| formula | symmetry | system | expt. | functional | remark | result |
|---|---|---|---|---|---|---|
| MnLiP | R-3m | - | - | DFT-r2SCAN | - | shear modulus 42 GPa; Young's modulus 101 GPa |
| L21 AlMnIr2 | - | - | - | DFT-r2SCAN | - | net moment 0.00 μB per atom |
| ZnCdMgO3 | P3m1 | - | - | DFT-r2SCAN | - | volume 12.3 Å³ per atom |
| Sc2InN3 | P-3m1 | - | - | DFT-r2SCAN | - | net moment 0.00 μB per atom |
| La3MoAs5 | P63/m | - | - | DFT-r2SCAN | the magnetic order is undecided | largest atomic moment 1.20 μB; magnetisation 0.10 T; size of the spin polarisation at Fermi level 31 %; lead of parallel spins over the best other order 2 meV per magnetic atom |
| Mo3Cr2N6 | Cm | - | - | DFT-r2SCAN | - | largest atomic moment 2.29 μB; magnetisation 0.00 T; lead of parallel spins over the best other order -94 meV per magnetic atom |
| Fe4Co4PtGa | P4/mmm | - | - | DFT-r2SCAN | - | net moment 0.00 μB per atom |
| Mn3SiB(11-20) | P-6m2 | - | - | DFT-r2SCAN | - | surface energy 1.67 J/m² |
| Ta3N | P6322 | - | - | DFT-r2SCAN | - | volume 14.7 Å³ per atom |
| LaTi7O12 | Cc | - | - | r2SCAN+U | - | largest atomic moment 0.69 μB; magnetisation 0.00 T |
| infinite-layer CuSrO2 | - | - | - | r2SCAN+U | - | gain of the lowest order found, collinear or not, over the try's own 0.0 meV per magnetic atom; gain of a non-collinear order with the crystal held 0.0 meV per magnetic atom; gain of a non-collinear order over the lowest collinear one 0.0 meV per magnetic atom; gain of a non-coplanar order over the lowest flat or collinear one 0.0 meV per magnetic atom; lead of the lowest order, collinear or not, over parallel spins 129 meV per magnetic atom; magnetisation with spins free to turn 0.00 T |
| GaSbO4 | P21212 | no spin | - | DFT-r2SCAN | - | volume 10.6 Å³ per atom |
| ZrAu2NiO4 | Pm | - | - | r2SCAN+U | - | density 9.67 g/cm³; energy above competing phases 94 meV/atom; states at Fermi level 0.28 per eV per atom |
| TiSO4 | P-42m | - | - | r2SCAN+U+rVV10 | - | energy of formation -2.20 eV per atom |
| Sn2WV | P-3m1 | - | - | DFT-r2SCAN | the magnetic order is undecided | net moment 0.01 μB per atom |
| Ti5Cr4Si3O20 | C2 | - | - | r2SCAN+U | - | bulk modulus 162 GPa |
| VAsO3 | Pnma | - | - | r2SCAN+U | - | volume 10.9 Å³ per atom |
| Ga3CuO5 | C2/m | - | - | DFT-r2SCAN | - | density 6.00 g/cm³; energy above competing phases 35 meV/atom; cohesive energy 4.75 eV/atom |
| BeSrO2 | I-42d | - | - | DFT-r2SCAN | - | density 4.75 g/cm³; energy above competing phases 179 meV/atom; cohesive energy 5.62 eV/atom |
| Co4FeMn5 | P4/mmm | - | - | DFT-r2SCAN | - | shear modulus 97 GPa; Young's modulus 244 GPa |
| Ca3TeSe2 | C2/m | - | - | DFT-r2SCAN | - | calculated least direct gap 2.25 eV |
| CoCrSi(1 0 1) | Pnma | - | - | DFT-r2SCAN | - | surface energy 2.32 J/m² |
| Sc2Mn2S5 | C2221 | - | - | r2SCAN+rVV10 | - | calculated band gap 1.05 eV |
| fluorite-type Ga2Pt | - | - | - | DFT-r2SCAN | - | shear modulus 23 GPa; Young's modulus 66 GPa |
| Ba4Be4Si19 | I-43m | - | - | DFT-r2SCAN | - | bulk modulus 78 GPa |
| MnGeSi2N5 | P21/m | - | - | DFT-r2SCAN | - | energy of formation -0.80 eV per atom |
| 1T-MoS2 | - | - | - | r2SCAN+DMFT at 600 K with a fixed double counting, paramagnetic | - | paramagnet's gap by DMFT 0.0 eV; mass enhancement by DMFT 1.09; electronic heat capacity coefficient γ by DMFT, per formula unit 2.6 mJ/(mol K²); instantaneous local moment by DMFT 1.76 μB; lasting local moment by DMFT 0.09 μB |
| NiC | R-3m | - | - | r2SCAN+rVV10 | - | density 6.60 g/cm³; energy above competing phases 161 meV/atom; cohesive energy 6.15 eV/atom; states at Fermi level 0.65 per eV per atom |
| Zn2GeO3 | P21/c | - | - | DFT-r2SCAN | - | energy of formation -1.52 eV per atom |
| Mn3P2 | P42/mcm | - | Mn3P2 (phase not stated): density 5.12 g/cm³ (291 K) | r2SCAN+rVV10 | - | density 4.22 g/cm³; cohesive energy 4.01 eV/atom |
| TiPd6CaSe2S6(0001) | R-3 | - | - | DFT-r2SCAN | perhaps lowered by a distortion | surface energy 0.60 J/m² |
| SnNi3Te4 | C2/m | - | - | r2SCAN+rVV10 | - | density 7.92 g/cm³; energy above competing phases 33 meV/atom; cohesive energy 3.76 eV/atom; states at Fermi level 0.54 per eV per atom |